| crystal | space group | case | functional | remark | result | experiment |
|---|---|---|---|---|---|---|
| hexagonal niobium diboride | - | ε$_{biaxial}$ = +1.2%, strain plane (0001) | AM05 | - | density of states within about 0.4 eV of the Fermi level 0.326 states/eV per atom | - |
| C (carbon) | Fd$\bar{3}$m | (111) surface plane, slab thickness 6.2 Å, H-passivated | r²SCAN | - | electron affinity 0.56 eV | - |
| ordered In$_{0.4}$Ga$_{0.6}$As (100) surface | C2 | slab thickness = 13.8 Å | GGA-PBE | - | ionization potential 4.66 eV | - |
| D019 SnNi$_{3}$ (0001) surface | - | slab thickness = 6.4 Å | GGA-PBEsol | doubtful: it includes the strain energy of another functional's geometry | surface energy 1.73 J/m2 | - |
| α-quartz germania (0001) surface | P3$_{1}$21 | slab thickness = 5.8 Å | PBE+D3(BJ) | - | surface energy 1.75 J/m2 | - |
| AlN | F-43m | Ge substituting for Al, 1 in 27 | PET-OMat-S (machine-learned potential) | - | substitution energy 2.54 eV | - |
| MoW$_{2}$N$_{3}$ | P$\bar{6}$m2 | Ta on the W site (Ta$_{\mathrm{W}}$), substitution level 1/8 | GGA-PBE | doubtful: it includes the strain energy of another functional's geometry | substitution energy -2.30 eV | - |
| Li$_{8}$SnO$_{6}$ (octalithium stannate) | R$\bar{3}$ | - | WC | - | calculated widest gap near the Fermi level 4.043 eV; calculated gap between filled and empty levels 4.043 eV | - |
| Si4GeC3 | P-43m | neutral Ge-on-Si antisite, 32-atom cell | SCAN | doubtful | density of states within about 0.4 eV of the Fermi level 0.094 states/eV per atom | - |
| ordered Cd$_{0.5}$Zn$_{0.5}$Se (010) surface | Pmc2$_{1}$ | slab thickness = 14.4 Å | GGA-PBEsol | - | electron affinity 4.33 eV | - |
| BaCdSbF | P4/nmm | (100) surface, 9.1 Å film | GGA-PBEsol | - | calculated band gap 0.81 eV | - |
| Sc$_{6}$Se$_{3}$Te$_{2}$S$_{4}$ | - | isolated sheet | GGA-PBEsol | doubtful | ionization potential 6.09 eV | - |
| NiIr | P4/mmm | - | GGA-PBE | - | volume 12.8 Å³/atom | - |
| hcp elemental silver (0001) surface | - | slab thickness = 9.6 Å | GGA-PBEsol | doubtful: it includes the strain energy of another functional's geometry | surface energy 0.97 J/m2 | Ag (Fm-3m): mean surface energy = 1.14 J/m² |
| NaSnN | P63mc | (11-20) surface, 8.3 Å film | LDA | - | electron affinity 3.02 eV | - |
| ordered In$_{0.25}$Ga$_{0.75}$S | P3m1 | Sb on the S site (Sb$_{\mathrm{S}}$) (site 1 of 4), substitution level 1/16 | LDA | doubtful: the moment doesn't fit the electron count, so bands are partly filled on this k-mesh | net spin moment of the cell 0.556 μB; largest spin moment on one atom 0.140 μB | - |